Calculated properties

Task: estimate the ωB97X-D3(BJ) result for the transition state of the gas-phase protolysis Ru(Me-amd)2(CO)2 + (CH3)3CNH2 → Ru((CH3)3CNH)(Me-amd)(CO)2 + HMe-amd (singlet path; HMe-amd: N,N'-dimethylacetamidine, Me-amd: N,N'-dimethylacetamidinate).
Answer: forming H–N bond length 1.17 Å and Mayer's bond order for the nascent hydrogen-nitrogen bond 0.62

Task: estimate the RPBE at r²SCAN's lattice result for a C-on-O substitution complexed with a N-on-O substitution in alpha-Al2O3 (charge +2, C1 symmetry, local vibrational mode: the 2nd highest of 2) (remark: its lab check passed, but had no case like this; may lie within the host's longitudinal optical band).
Answer: harmonic frequency 886 cm⁻¹

Q: What does DFT (PBEsol) give for calcium-doped ZnS, rocksalt phase, doping level 33.3% of cation sites (stress-free, one quasi-random Zn32Ca16S48 cell) (remark: not checked against measurements)?
A: The a-axis lattice parameter is 5.323 Å.

Q: What does HSE06 on r²SCAN geometries give for an O atom (bonded to 2 In and 2 Zn; 3.55 Å from the defect) at an O vacancy (charge +2; the missing O was bonded to 2 In and 2 Zn; nearest metals In at 2.4 Å, In at 2.4 Å, Zn at 2.5 Å, Zn at 2.5 Å and Zn at 2.8 Å) in amorphous ternary oxide containing indium and zinc in a mole ratio of 1 to 2 (remark: such values missed their lab check; a learned potential made the glass; includes a lasting rearrangement of the glass)?
A: The ¹⁷O quadrupolar coupling constant C_Q is -2.35 MHz.

Task: estimate the r²SCAN+rVV10//rev-vdW-DF2 result for CHCHCH(ads) → C2H2(ads) + CH(ads) on Co(0001) (remark: not checked against measurements).
Answer: reaction energy for separately adsorbed reactants and products -0.07 eV

Task: estimate the HSE06-D3(BJ) on r²SCAN+rVV10 geometries result for one H atom on free-standing monolayer h-BN with a Stone–Wales defect (the relaxed defect's two sides differ, and one is called the upper) (remark: r2SCAN+rVV10 missed the one such barrier measured; the atom heals the defect; partly strain, at r2SCAN+rVV10's lattice constant).
Answer: energy of the penetration transition state with respect to the isolated atom 0.52 eV, E_TS for penetration relative to ½ H2 2.78 eV and ΔE_TS (permeation, pristine-sheet adatom reference) 0.55 eV

Task: estimate the RPBE//r²SCAN+rVV10 result for the reaction 1/2 O2(g) → O(surface) on O/Ir(100) with 0.9 O atoms nm⁻² adsorbed on the originally clean surface (1.18 nm² cell) (remark: r2SCAN+rVV10 missed its lab check).
Answer: mean differential reaction energy over the range from zero to this coverage -1.64 eV

Task: estimate the rev-vdW-DF2 result for H2O(a) → OH(a) + H(a) on the Rh(111) surface with a preadsorbed fluorine density of 11.9 atoms/nm² (1.01 nm² cell) (remark: not checked against measurements).
Answer: reaction energy for separately adsorbed reactants and products 1.96 eV

Q: What does optB88-vdW on rev-vdW-DF2 geometries give for an ordered monolayer of the thiol C10H5F17S (R-SH → RS* + ½ H2, R = 1H,1H,2H,2H-perfluorodecyl) on unmodified NiAl (110) surface (2.89 molecules per nm², 1 per cell) (remark: this kind of calculation missed its lab check; such changes were mostly too negative; noisy by about 0.05 eV)?
A: The work function shift ΔΦ on coating is 0.00 eV.

Q: What does LAK on r²SCAN geometries give for an In atom (bonded to 7 O; to 6 O without the defect; 3.76 Å from the defect) at an O vacancy (charge 0; the missing O was bonded to 2 In and 2 Ga; nearest metals Ga at 1.5 Å, Ga at 1.7 Å, In at 2.5 Å, In at 2.7 Å and In at 3.6 Å) in amorphous In-Ga oxide (In:Ga = 3:1) (remark: such values missed their lab check, which had only other elements; a learned potential made the glass)?
A: The ¹¹⁵In C_Q is 158 MHz.

Task: estimate the rev-vdW-DF2 result for the elementary step cyclo[CH2CH2CH2CH2CHCH]* → cyclo[CH2CH2CH2CHCHCH]* + H* on tetragonal MoSi2(110) with mixed Mo/Si termination (remark: this method missed its lab check).
Answer: activation energy (E_a) relative to the adsorbed reactant state 0.73 eV and energy of the activated complex relative to the reactant in the gas phase -0.63 eV

Task: estimate the rev-vdW-DF2 result for the band of the Hf-Cl stretch of Cl bonded to Hf (one mode per cell) at the reacting site after the step HfCl4 → HfCl3* + Cl* on bare β-Ga2O3(010) (1.4 nm² cell) (remark: not checked against measurements; other bonds also changed, which the equation doesn't show; the product may have lower forms).
Answer: out-of-plane IR intensity per cell 16 km/mol

Task: estimate the PBEsol ΔSCF on r²SCAN+rVV10 geometries result for an O atom (in OH; bonded to H, and to Hf of the surface; accepting an H bond from O) of reacted H2O (split into OH (on Hf) and H (on O)) on clean surface of HfO2 in the amorphous phase (coverage 0.84 per nm²) (remark: its lab check passed, but had no case like this; one small patch, and a learned potential made the glass; other products may be lower).
Answer: BE(O 1s) relative to E_vac of the surface prior to adsorption (single-line experimental calibration) 536.82 eV and O 1s chemical shift referenced to the substrate's own O 1s line 1.05 eV

Q: What does transition-state theory on RPBE//r²SCAN+rVV10 give for the reaction O-Si(NMe2)3* + H2O → O-Si(NMe2)2(OH)* + HNMe2 (co-reactant's ligand exchange; following O-H* + Si(NMe2)4 → O-Si(NMe2)3* + HNMe2; the grafted Si is bonded to one O of the surface) on α-cristobalite SiO2(101) at a hydroxyl coverage of 4.9 nm⁻² (one OH per silanol Si) (1.63 nm² cell) (remark: r2SCAN+rVV10 missed its lab check on barriers)?
A: The base-10 logarithm of the forward reaction rate (s⁻¹ per vacant site) for the gaseous reactant at 1 Torr and 100 °C is -14.0, the base-10 logarithm of the forward reaction rate (s⁻¹ per vacant site) for the gaseous reactant at 1 Torr and 200 °C is -10.9, the base-10 logarithm of the forward reaction rate (s⁻¹ per vacant site) for the gaseous reactant at 1 Torr and 300 °C is -8.8, the base-10 logarithm of the forward reaction rate (s⁻¹ per vacant site) for the gaseous reactant at 1 Torr and 400 °C is -7.4, the log10(k/s⁻¹) from the adsorbed state at 100 °C is -6.8 and the log10(k/s⁻¹) from the adsorbed state at 200 °C is -2.9.

Task: estimate the optB88-vdW//rev-vdW-DF2 result for HfF4* + SiCl3* → HfF3* + SiCl3F* on Si-terminated HfSi(210), indexed in the b < c < a setting (remark: the same calculation in rev-vdW-DF2 missed its lab check; further bonds break past the saddle; the top lies below the separated reactants or products).
Answer: barrier height from the separately adsorbed reactants 1.46 eV

Q: What does ωB97M-V/SMD//B3LYP-D4 give for Si–O bond cleavage in Si(OH)F2-OSiH3 (a cluster model of SiO2) by OH⁻ in aqueous solution (4 further explicit waters, etchant at 1 mol/L, associative path) (remark: this method missed its lab check)?
A: The E_elec(PC) rel. to isolated reactants is -102.9 kJ mol⁻¹.

Q: What does PBEsol on rescaled r²SCAN geometries give for a free-standing 0.93 nm diameter [001] nanowire of Si2 Zr1 (Cmcm) (15 atoms per repeat, as Zr5Si10) (remark: partly reconstructed from the ideal cut)?
A: The maximum magnetic moment per atomic site is 0.32 Bohr magnetons, the minimum atomic magnetic moment m_min (negative when opposite to the largest moment) is -0.01 Bohr magnetons and the Σμ_i over all atoms in the 15-atom cell is 0.37 Bohr magnetons.

Q: What does ωB97M-V/SMD//B3LYP-D4 give for the HF-mediated oxidation of the Si-Si linkage of cluster SiF3-SiH3 (silicon model) by peracetic acid in H2O (3 further explicit waters, etchant at 1 mol/L, its parts already together, multistep oxidation) (remark: this method missed its lab check)?
A: The ΔG of the reactant complex vs. separated reactants (25 °C) is 22.8 kJ mol⁻¹, the relative Gibbs free energy of TS1 (Si-O bond forming and 3 H transfers, 25 °C, separated reactants set to zero) is 33.4 kJ mol⁻¹, the ΔG of the adduct intermediate with respect to the separate reactants at 25 °C is 24.9 kJ mol⁻¹, the free energy of the second transition state (formation of the Si-O bond with cleavage of the Si-Si and O-O bonds) with respect to the isolated reactants at 25 °C is 50.8 kJ mol⁻¹ and the relative free energy of the product complex (PC) at 25 °C, with the sum of the isolated reactants set to zero is -548.1 kJ mol⁻¹.

Task: estimate the DFT-LDA result for monolayer ZrSSe on monolayer SnSe2, S-Zr-Se from the bottom, in the stacking halfway between AbC AbC and AbC BcA (sites lettered from the bottom, anions in capitals, strained to a common lattice) (remark: not checked against measurements).
Answer: stacking energy relative to AbC AbC 23.72 meV per unit cell, spacing of the atomic planes bounding the van der Waals gap 2.979 Å and ΔV (top vacuum − bottom vacuum) -96.1 mV

Task: estimate the PBEsol on HSE06 geometries result for Pt on Ga's site in wurtzite GaN (P63mc) (charge +2, spin 1/2, about Cs symmetry, nucleus: Ga with 4 N at 1.92 to 2.01 Å, 3.28 Å from the atom with the most spin, mean of 2 alike).
Answer: ⁶⁹Ga quadrupole coupling constant 22.5 MHz and Voronoi spin population of the atom 0.007 electrons

Q: What does ωB97M(2) with measured sublimation enthalpies give for the reaction MoH2Cp2(g) + 14 H2(g) → Mo(s) + 10 CH4(g) (remark: the same calculation in ωB97M-V missed its lab check)?
A: The ΔH_rxn(298 K) is -10.75 eV.

Task: estimate the r²SCAN on r²SCAN+rVV10 geometries result for one Xe atom in a-GeS2 (at one cell's bottleneck, centred 2.1 Å from the nearest atom of the undisturbed glass, closest contact Xe to S 3.35 Å) (remark: not checked against measurements; a learned potential made the glass; bonds of the glass change; the top is approximate, as no saddle converged).
Answer: permeation energy barrier ΔE_perm (top of the easiest pathway through the glass, with the free gas as zero) 1.27 eV and diffusion barrier (highest point on the lowest-barrier path through the glass, relative to the lowest-energy site) 1.08 eV

Task: estimate the transition-state theory on r²SCAN-D4//PBE0-D3(BJ) result for the gas-phase reaction Rh(iPr-amd)(CO)2 + NH3 → Rh(NH2)(CO)2 + HiPr-amd (iPr-amd: N,N'-diisopropylacetamidinato) (remark: not checked against measurements; the saddle lies below the separated products; the barrier from the reactants' complex may be much higher).
Answer: log10(k′/s⁻¹), with k′ the pseudo-first-order rate constant at 100 Pa co-reactant and 300 °C -2.6 and log10(k′/s⁻¹), with k′ the pseudo-first-order rate constant at 100 Pa co-reactant and 400 °C -0.7

Task: estimate the DD-PBE0 on HSE06 geometries result for a vanadium-on-Al substitution in wurtzite AlN (P63mc) (charge -1, spin 3/2, about C1 symmetry, nucleus: V with 4 N at 2.06 to 2.11 Å, part of the defect and with the most spin) (remark: not checked against measurements; the sign means little, as η is near 1).
Answer: ⁵¹V nuclear quadrupole coupling constant (NQCC) 5.40 MHz